DFT results

| crystal | symmetry | case | method | remark | result |
|---|---|---|---|---|---|
| PtPdIn | C2/m, #12 | (010) face, 6.2 Å thick film | r2SCAN+SOC | doubtful: it includes the strain energy of another functional's geometry | surface energy γ 1.43 J m-2 |
| SnSi3C2Ge2 | Fmm2, #42 | - | MACE-MPA-0 (machine-learned potential) | doubtful: it relaxed to a cell whose proportions differ from the given one's by over 8% | volume 16.6 A^3/atom |
| InGaPSb | Pmm2 | (100) surface, 18.9 Å film | SOGGA | doubtful: it includes the strain energy of another functional's geometry | surface energy γ 0.40 J m-2 |
| D022 TaAl3 | - | Hg at the Al position (site 1 of 2), 1 in every 27 substituted | HSE06 | - | electronic density of states near the Fermi level (within about 0.4 eV) 0.158 states/eV per atom |
| SnGe3C2 | P3m1 | (11-20) surface, 5.4 Å film | r²SCAN | - | surface energy γ 0.82 J m-2 |
| BiP | P2/m, #10 | neutral vacant P site, 32-site supercell | HSE06 | - | electronic density of states near the Fermi level (within about 0.4 eV) 0.191 states/eV per atom |
| ordered ZrTe0.25S1.75 | Cm, #8 | - | HSE06+D3(BJ) | - | calculated band-gap energy 0.33 eV |
| WPt2Cu | P4/mmm, #123 | (110) face, 7.8 Å thick film | EAM (force field) | - | surface energy γ 2.27 J m-2 |
| HfZr2SiC4 | P3m1, #156 | - | LAK | doubtful: it includes the strain energy of another functional's geometry | ΔE_f -0.23 eV/atom |
| Ni2GeO4 | I41/amd, #141 | Bi at the Ge position, 1 in every 4 substituted | mBJ | - | calculated maximum gap around the Fermi energy 1.381 eV; calculated energy gap between occupied and unoccupied states 0.411 eV |
| HfZrCu3 | Cmcm, #63 | (001) face, 8.4 Å thick film | r²SCAN | - | surface energy γ 1.99 J m-2 |
| LiBaInCl6 | P312, #149 | - | PET-MAD-S 1.6 (machine-learned potential) | - | stiffness matrix element C44 16.34 GPa; Poisson's ratio (Hill) 0.322; longitudinal wave speed c_L in a polycrystal 3.707 km/s; aggregate shear-wave velocity V_S 1.901 km/s; Debye temperature Θ_D from the average sound velocity 208.9 K |
| CaAgF3 | R3c, #161 | - | HISS | - | electron effective mass 0.59 m₀ |
| Ir2Co2NiAl5 | - | (110)-oriented slab, ~8 Å slab cut parallel to {101} of the tetragonal parent structure, with Ag occupying the outermost Al sites | PBEsol | - | net magnetic moment μ 0.11 Bohr magnetons per atom |
| PtSi2 | Pnnm, #58 | (010) face, 12.0 Å thick film | r2SCAN+SOC | - | electronic density of states near the Fermi level (within about 0.2 eV) 0.403 states/eV per atom |
| SnBiSbTe4 | P2/m, #10 | two-dimensional crystal, 2L | HISS | - | calculated band-gap energy 0.91 eV |